GeS, sheet; DFT (PBEsol); calculated smallest direct gap: 1.862 eV
MnFe2Pd4Co5 (Pmm2); SevenNet-l3i5 (machine-learned potential); ΔEf: -0.02 eV per atom